Simulation summary

DFT-PBEsol run on HfTaC2 (space group R-3m, No. 166), ε_biax = -1% in the (10-10) plane finished: density of states within about 0.2 eV of the Fermi level = 0.274 states/eV per atom, mean Fermi velocity = 7.445 10⁵ m/s, energy relative to the unstrained cell = 4.770 meV/atom, mean in-plane stress, positive in tension = -6.690 GPa
LAK run on Nb2Zr2CN3 (space group R-3m, No. 166) finished: density of states within about 0.2 eV of the Fermi level = 0.347 states/eV per atom
DFT-PBEsol run on FeGe2SeTe2 (space group Immm, No. 71) (remark: not the ground state) finished: density of states within about 0.2 eV of the Fermi level = 0.963 states/eV per atom, spin polarisation near the Fermi level = -66.89 %, largest spin moment on one atom = 2.966 μB
DFT-PBEsol run on PdRu8 (space group I4/mmm, No. 139) finished: density of states within about 0.2 eV of the Fermi level = 1.053 states/eV per atom, shear modulus (Hill average) = 192.0 GPa, Young's modulus (Hill average) = 479.9 GPa, elastic constant C11 = 593.2 GPa, elastic constant C12 = 133.5 GPa, elastic constant C13 = 230.5 GPa
DFT (LDA) run on Pd6NiBi (space group P4/mmm, No. 123), uniaxial [001] strain of -2% finished: density of states within about 0.2 eV of the Fermi level = 1.384 states/eV per atom, spin polarisation near the Fermi level = -29.79 %, largest spin moment on one atom = 0.434 μB, magnetocrystalline anisotropy (positive for an easy axis) = -0.038 meV/atom, magnetocrystalline anisotropy per volume (positive for an easy axis) = -0.417 MJ/m³, orbital moment of the most magnetic element = 0.059 μB
HSEsol run on YCo (space group Cmcm, No. 63), uniaxial [100] strain of -3% finished: density of states within about 0.2 eV of the Fermi level = 0.469 states/eV per atom, mean Fermi velocity = 4.237 10⁵ m/s
hybrid DFT (HSE06) run on CaAgCl6 (space group R-3m, No. 166) finished: density of states within about 0.2 eV of the Fermi level = 0.193 states/eV per atom
DFT (LDA) run on NpCuNO (space group P4/nmm, No. 129) finished: density of states within about 0.2 eV of the Fermi level = 1.480 states/eV per atom, spin polarisation near the Fermi level = 98.50 %, largest spin moment on one atom = 2.564 μB
BEEF-vdW run on CoNi3Si4 (space group R3, No. 146) finished: density of states within about 0.2 eV of the Fermi level = 0.276 states/eV per atom
DFT (r2SCAN) run on Nb5WCo4 (space group P4/mmm, No. 123), uniaxially strained by +1.5% along [001], zero transverse strain finished: density of states within about 0.2 eV of the Fermi level = 1.112 states/eV per atom, energy relative to the unstrained cell = 3.657 meV/atom, uniaxial stress, positive in tension = 4.952 GPa
DFT (LDA) run on Ti5RuFe4 (space group P4/mmm, No. 123) finished: density of states within about 0.2 eV of the Fermi level = 0.354 states/eV per atom
r²SCAN+rVV10 run on GeSnO2Br2 (space group P4mm) finished: density of states within about 0.2 eV of the Fermi level = 0.495 states/eV per atom
MN12-SX run on MoRh (space group P4/mmm, No. 123), ε_biax = -2.4% in the (001) plane finished: density of states within about 0.2 eV of the Fermi level = 0.377 states/eV per atom, mean Fermi velocity = 9.963 10⁵ m/s
DFT (LDA) run on BaSrNi2Sn2 (space group Cm, No. 8), +1.5% biaxial (001) strain at constant perpendicular cell length finished: density of states within about 0.2 eV of the Fermi level = 0.625 states/eV per atom
optB88-vdW run on Hf3GeO (space group Cmcm, No. 63), uniaxial [100] strain of -2.4% (remark: doubtful: the k-mesh, or the interpolation on it, may be too coarse) finished: density of states within about 0.2 eV of the Fermi level = 0.307 states/eV per atom
DFT-PBEsol run on Ag5SnSb (space group P4/mmm, No. 123), fixed Pt5SnSb cell finished: density of states within about 0.2 eV of the Fermi level = 0.277 states/eV per atom